First-principles data

OsZn<sub>2</sub> in P6<sub>3</sub>/mmc, face: (0 0 1) by r2SCAN, with faces that a learned potential relaxed and DFT didn't -> nanoparticle formation energy ΔE<sub>f</sub> at a size of 5 nm, using slab models relaxed only with a machine-learned interatomic potential 0.339 eV per atom
Co<sub>2</sub>Zn<sub>2</sub>N in P4/mmm, face: (0 0 1) by r2SCAN, with faces that a learned potential relaxed and DFT didn't -> nanoparticle formation energy ΔE<sub>f</sub> at a size of 5 nm, using slab models relaxed only with a machine-learned interatomic potential 0.249 eV per atom
calcium fluoride (CaF<sub>2</sub>) in P-62m by r2SCAN+rVV10, with faces that a learned potential relaxed and DFT didn't -> nanoparticle formation energy ΔE<sub>f</sub> at a size of 5 nm, using slab models relaxed only with a machine-learned interatomic potential -4.185 eV per atom
FeC<sub>3</sub> in Immm by r2SCAN, with faces that a learned potential relaxed and DFT didn't -> nanoparticle formation energy ΔE<sub>f</sub> at a size of 5 nm, using slab models relaxed only with a machine-learned interatomic potential 0.361 eV per atom
ordered Ba<sub>0.5</sub>Sr<sub>0.5</sub>PtO<sub>3</sub> in P2<sub>1</sub>/m by r2SCAN, with faces that a learned potential relaxed and DFT didn't -> nanoparticle formation energy ΔE<sub>f</sub> at a size of 5 nm, using slab models relaxed only with a machine-learned interatomic potential -1.601 eV per atom
potassium tetrasilicate (K<sub>2</sub>Si<sub>4</sub>O<sub>9</sub>) in I-4 by r2SCAN, with faces that a learned potential relaxed and DFT didn't -> nanoparticle formation energy ΔE<sub>f</sub> at a size of 5 nm, using slab models relaxed only with a machine-learned interatomic potential -2.747 eV per atom
Li<sub>4</sub>DyAl<sub>8</sub> in I4/mmm, face: (0 0 1) by r2SCAN, with faces that a learned potential relaxed and DFT didn't -> nanoparticle formation energy ΔE<sub>f</sub> at a size of 5 nm, using slab models relaxed only with a machine-learned interatomic potential -0.071 eV per atom
SrBi<sub>2</sub>O<sub>4</sub> in Pnma by r2SCAN+rVV10, with faces that a learned potential relaxed and DFT didn't -> nanoparticle formation energy ΔE<sub>f</sub> at a size of 5 nm, using slab models relaxed only with a machine-learned interatomic potential -1.815 eV per atom
Zr<sub>2</sub>Ge<sub>2</sub>SbTe in P4/nmm by r2SCAN+rVV10, with faces that a learned potential relaxed and DFT didn't -> nanoparticle formation energy ΔE<sub>f</sub> at a size of 5 nm, using slab models relaxed only with a machine-learned interatomic potential -0.632 eV per atom
KSrMg2Sn2 in P4/nmm by r2SCAN+rVV10, with faces that a learned potential relaxed and DFT didn't -> nanoparticle formation energy ΔE<sub>f</sub> at a size of 5 nm, using slab models relaxed only with a machine-learned interatomic potential -0.372 eV per atom
CsTa2O5F in P41212, #92 by r2SCAN, with faces that a learned potential relaxed and DFT didn't -> nanoparticle formation energy ΔE<sub>f</sub> at a size of 5 nm, using slab models relaxed only with a machine-learned interatomic potential -3.020 eV per atom
CsFeTi<sub>2</sub>O<sub>6</sub> in Immm by r2SCAN+U, with faces that a learned potential relaxed and DFT didn't -> nanoparticle formation energy ΔE<sub>f</sub> at a size of 5 nm, using slab models relaxed only with a machine-learned interatomic potential -2.639 eV per atom